Computed values

- rhombohedral V<sub>3</sub>NO<sub>7</sub> in R3m: PBE+U largest spin moment on one atom 1.930 μB
- orthorhombic rubidium tantalate (RbTaO<sub>3</sub>) in Amm2: GW (G₀W₀@LDA) calculated smallest direct gap 4.731 eV
- orthorhombic ZnMn<sub>5</sub>Ir<sub>2</sub> in Amm2, lattice parameters set to MgMn<sub>5</sub>Ir<sub>2</sub> values: DFT-PBE (remark: doubtful) density of states within about 0.2 eV of the Fermi level 1.076 states/eV per atom, spin polarisation near the Fermi level -25.03 %, largest spin moment on one atom 3.073 μB
- PdCoO<sub>2</sub> delafossite: CHGNet 0.3.0 (machine-learned potential) volume 10.8 Å³/atom
- orthorhombic PtAuSn<sub>8</sub> in C222, (010) biaxial strain, ε = +1.2%: PET-OMAD-S (machine-learned potential) energy relative to the unstrained cell 1.989 meV/atom, mean in-plane stress, positive in tension 1.119 GPa
- tetragonal Al<sub>5</sub>P<sub>4</sub>As in I-4: DFT-PBEsol bulk modulus 84 GPa
- hexagonal ZrSSe in P6<sub>3</sub>mc: rev-vdW-DF2 (remark: doubtful) density of states within about 0.2 eV of the Fermi level 0.143 states/eV per atom
- orthorhombic manganese(II) sulfate (MnSO<sub>4</sub>) in Cmcm, (100) biaxial strain, ε = +1.5%: DFT-PBE hole mass (harmonic mean over directions) 1.269 m_e, largest spin moment on one atom 4.548 μB, energy relative to the unstrained cell 1.028 meV/atom, mean in-plane stress, positive in tension 1.288 GPa [observed: unstrained MnSO4 (orthorhombic, Cmcm): ordered moment = 4.8 μB (for Mn, 4.2 K)]
- tetragonal La<sub>2</sub>RuAlO<sub>6</sub> in P4/mmm: SevenNet-0 (machine-learned potential) lowest optical phonon at the zone centre (negative if imaginary) -179.5 cm⁻¹
- wurtzite aluminum antimonide, (11-20) biaxial strain, ε = +1%: GW (G₀W₀@PBEsol) calculated smallest direct gap 1.459 eV [observed: unstrained AlSb (zincblende, F-43m): smallest direct gap = 2.22 eV]
- orthorhombic VCo<sub>2</sub>NiSi<sub>2</sub> in Pmc2<sub>1</sub>: DFT-PBE magnetic moment 0.32 μB/atom
- tetragonal Ba<sub>3</sub>Hf<sub>3</sub>Al<sub>2</sub>C<sub>2</sub> in P-4m2: SevenNet-l3i5 (machine-learned potential) (remark: doubtful: it relaxed to a cell whose proportions differ from the given one's by over 8%) volume 26.1 Å³/atom
- FeCoPt in P3m1: MACE-MPA-0 (machine-learned potential) bulk modulus 190 GPa
- monoclinic TaWMoSi<sub>6</sub> in Cm, applied [100]–[010] shear of +3%: DFT-PBE density of states within about 0.2 eV of the Fermi level 0.252 states/eV per atom
- InBr in Pm-3m: DFT-PBEsol formation energy -0.78 eV/atom [observed: InBr (Cmcm): formation enthalpy = -173.8 kJ/mol (298 K)]
- monoclinic W<sub>3</sub>MoSi<sub>8</sub> in P2/m: MACE-MPA-0 (machine-learned potential) volume 13.5 Å³/atom